Computed values

crystal & space group & case & functional & remark & result & observed \\
\hline
vanadium dioxide (VO2) & P63mc, no. 186 & - & rVV10 & - & formation enthalpy -2.34 eV/atom & VO2 (P21/c): formation enthalpy -713 kJ/mol (298 K) \\
MgZn3Se2Te2 & P3m1 & at 8 GPa & GGA-PBEsol & - & unit cell dimension a 3.989 Å; c-axis lattice parameter 13.48 Å; volumetric mass density 5.661 g/cm^3; mean nearest-neighbour distance 2.436 Å & - \\
Ag3AuTe2Y4 & Imm2, no. 44 & - & GGA-PBEsol & - & formation enthalpy -0.71 eV/atom & - \\
GeN8Si5 & F-43m, no. 216 & at 4 GPa & PET-OMAD-S (machine-learned potential) & - & Tr(κL)/3 at 300 K 89.01 W m⁻¹ K⁻¹; isotopically pure lattice thermal conductivity κ_pure at 300 K, averaged over x, y and z 96.38 W m⁻¹ K⁻¹ & - \\
Fe2AlSi & Fm-3m & - & r²SCAN & - & volumetric mass density 6.483 g/cm^3; mean nearest-neighbour distance 2.403 Å; mean nearest-neighbour (NN) distance of iron for a coordination number of 8 2.403 Å & - \\
copper(III) fluoride (CuF3) & C2/m, no. 12 & - & r2SCAN+D3(BJ) & - & maximum local spin moment 1.204 μB & - \\
NPPt & P213, no. 198 & - & rSCAN & - & average electron effective mass 0.50 m₀ & - \\
CdF6Tl2Zn & P4/mmm, no. 123 & - & GGA-PBEsol & - & calculated smallest valence-to-conduction band gap at the same k-point 3.805 eV & - \\
BiGaO3 & Pcca & +2.4% uniaxial strain along [001] & r²SCAN & - & distance from Ga to its farthest first-shell neighbor 1.870 Å; average transverse strain -0.582 % & - \\
Sc2Hf2O7 & C2/m & - & GGA-PBEsol & doubtful & average electron effective mass 0.61 m₀ & - \\
BaCa6KLa3Sr & I4mm, no. 107 & - & r2SCAN+rVV10+SOC & - & calculated band gap Eg 0.00 eV & - \\
C2N2TaTi3 & P3m1, no. 156 & on the lattice of TaMo3C2N2 & r²SCAN & - & electronic DOS in a window of about ±0.2 eV centered on the Fermi energy 0.492 states/eV per atom & - \\
B19 PdTi & Pmma, no. 51 & +1.12% shear strain between [001] and [100] & r²SCAN & without LO-TO splitting & top zone-centre optical mode 245 1/cm & - \\
SrAl2O4 & P21/m & - & SevenNet-0 (machine-learned potential) & - & Voigt–Reuss–Hill shear modulus 74.90 GPa; polycrystalline Young's modulus (Hill) 190.0 GPa; Voigt-Reuss-Hill Poisson ratio ν_VRH 0.268; longitudinal sound velocity vl (polycrystalline) 7.453 km s⁻¹; polycrystalline transverse sound velocity 4.193 km s⁻¹; Debye temperature from elastic constants 616.3 K & - \\
Mo4W5 & P-3m1, no. 164 & on the lattice of Ta4W5 & HSE & - & calculated band gap Eg 0.00 eV & - \\
CsMg4Sb3 & P4/mmm, no. 123 & - & GGA-PBEsol & without LO-TO splitting & top zone-centre optical mode 272 1/cm & - \\